Computed values

We ran ωB97M-V//ωB97X-D3(BJ) on the gas-phase dissociative ionization e⁻ + CuCl(CNMe) → CuCl + CNMe⁺ + 2 e⁻ (CNMe: methyl isocyanide) (remark: not checked against measurements) and found that its thermochemical onset at 0 K is 13.56 eV.

We ran CCSD(T)//ωB97X-D3(BJ) on the gas-phase ion-pair formation e⁻ + SnEtCl2 → SnCl2⁻ + C2H5⁺ + e⁻ (remark: not checked against measurements) and found that its thermochemical onset at 0 K is 7.36 eV.

We ran ωB97M-V//ωB97X-D3(BJ) on the gas-phase dissociative electron attachment e⁻ + Si(nPr)Cl2 → Si(nPr)Cl + Cl⁻ (remark: not checked against measurements) and found that its thermochemical onset at 0 K is -0.30 eV.

We ran r2SCAN-D4//ωB97X-D3(BJ) on the gas-phase dissociative electron attachment e⁻ + Zn(OH)(Me-amd) → Zn(Me-amd)⁻ (rearranged) + OH (Me-amd: N,N'-dimethylacetamidinato) (remark: not checked against measurements) and found that its thermochemical onset at 0 K is 2.84 eV.

When the gas-phase dissociative electron attachment e⁻ + SiH2(thf) → SiH2⁻ + THF (thf: tetrahydrofuran) is calculated with r2SCAN-D4//ωB97X-D3(BJ) (remark: not checked against measurements), the thermochemical onset at 0 K is -0.34 eV.

When Zr(OH)⁻ formation by electron attachment to gas-phase ZrCl(OH) with loss of a neutral chlorine atom is calculated with r2SCAN-D4//ωB97X-D3(BJ) (remark: not checked against measurements; a ground state's spin is unsure), the thermochemical onset at 0 K is 4.81 eV.

When BBr2⁻ formation by electron attachment to gas-phase BBr3 with loss of a neutral bromine atom is calculated with B2GP-PLYP-D3(BJ)//ωB97X-D3(BJ) (remark: not checked against measurements), the thermochemical onset at 0 K is 2.70 eV.

When the gas-phase dissociative ionization e⁻ + MoPhCl5 → MoCl5⁺ + Ph + 2 e⁻ is calculated with PBE0-D3(BJ)//ωB97X-D3(BJ) (remark: not checked against measurements), the thermochemical onset at 0 K is 9.91 eV.

When the gas-phase dissociative electron attachment e⁻ + SiMe2Et → SiMe2 + C2H5⁻ is calculated with B2GP-PLYP-D3(BJ)//ωB97X-D3(BJ) (remark: not checked against measurements), the thermochemical onset at 0 K is 2.86 eV.

When the gas-phase dissociative ionization e⁻ + iBu → CH3CH(CH)CH3⁺ (rearranged) + H + 2 e⁻ (parent molecule: isobutyl radical) is calculated with PBE0-D3(BJ)//ωB97X-D3(BJ) (remark: not checked against measurements), the thermochemical onset at 0 K is 10.09 eV.

We ran ωB97M-V//ωB97X-D3(BJ) on the loss of O⁻ from ScOBr on gas-phase electron attachment to leave neutral ScBr (remark: not checked against measurements; unsure, as CCSD(T) disagrees; a ground state's spin is unsure) and found that its thermochemical onset at 0 K is 5.58 eV.

When the gas-phase EI fragmentation pathway Al(NH2)2 + e⁻ → [Al(NH2)]⁺ + NH2 + 2e⁻ is calculated with ωB97M-V//ωB97X-D3(BJ) (remark: not checked against measurements), the thermochemical onset at 0 K is 10.95 eV.

We ran CCSD(T)//ωB97X-D3(BJ) on the gas-phase dissociative ionization e⁻ + AlCl(OH2) → AlCl + H2O⁺ + 2 e⁻ (remark: not checked against measurements) and found that its thermochemical onset at 0 K is 12.82 eV.

We ran PBE0-D3(BJ)//ωB97X-D3(BJ) on the gas-phase dissociative ionization e⁻ + MoCl3Br2 → MoCl3Br + Br⁺ + 2 e⁻ (remark: not checked against measurements) and found that its thermochemical onset at 0 K is 13.02 eV.

When the gas-phase dissociative electron attachment e⁻ + InMe(NMe2) → In(NMe2)⁻ + CH3 is calculated with ωB97M-V//ωB97X-D3(BJ) (remark: not checked against measurements), the thermochemical onset at 0 K is 0.70 eV.

When the gas-phase EI fragmentation RuFCl3 + e⁻ → [RuFCl2]⁺ + Cl + 2e⁻ is calculated with CCSD(T)//ωB97X-D3(BJ) (remark: not checked against measurements; some of this molecule's thresholds have a large triples correction; a ground state's spin is unsure), the thermochemical onset at 0 K is 12.11 eV.

When the gas-phase ion-pair formation e⁻ + SiPh(OMe)2 → SiPh(OMe)⁺ + OCH3⁻ + e⁻ is calculated with ωB97M-V//ωB97X-D3(BJ) (remark: not checked against measurements), the thermochemical onset at 0 K is 9.32 eV.

We ran ωB97M-V//ωB97X-D3(BJ) on the gas-phase dissociative electron attachment e⁻ + Mo(NH3) → Mo⁻ + NH3 (remark: not checked against measurements; a ground state's spin is unsure) and found that its thermochemical onset at 0 K is -0.42 eV.

We ran B2GP-PLYP-D3(BJ)//ωB97X-D3(BJ) on the electron-induced fragmentation of a free Rh(NH3) molecule into a singly charged rhodium cation, neutral NH3 and 2 outgoing electrons (remark: not checked against measurements; an atom's spin-orbit lowering may be too small) and found that its thermochemical onset at 0 K is 8.28 eV.

When the gas-phase dissociative electron attachment e⁻ + MoO2(NH2)2 → MoO2(NH2)⁻ + NH2 is calculated with PBE0-D3(BJ)//ωB97X-D3(BJ) (remark: not checked against measurements), the thermochemical onset at 0 K is 2.25 eV.

We ran r2SCAN-D4//ωB97X-D3(BJ) on the reaction Ir(O)H(g) + e⁻ → IrH⁺(g) + O⁻(g) + e⁻ (remark: not checked against measurements) and found that its thermochemical onset at 0 K is 12.48 eV.

We ran PBE0-D3(BJ)//ωB97X-D3(BJ) on the gas-phase DEA channel (CuCl)2 + e⁻ → CuCl⁻ + CuCl (remark: not checked against measurements) and found that its thermochemical onset at 0 K is 0.80 eV.

When the gas-phase ion-pair formation e⁻ + CuCp(C2H4) → CuCp⁻ + C2H4⁺ + e⁻ is calculated with PBE0-D3(BJ)//ωB97X-D3(BJ) (remark: not checked against measurements; a structure keeps a stray imaginary mode), the thermochemical onset at 0 K is 11.17 eV.

When the gas-phase ion-pair formation e⁻ + TiCpMe2 → TiMe2⁺ + Cp⁻ + e⁻ is calculated with r2SCAN-D4//ωB97X-D3(BJ) (remark: not checked against measurements), the thermochemical onset at 0 K is 9.00 eV.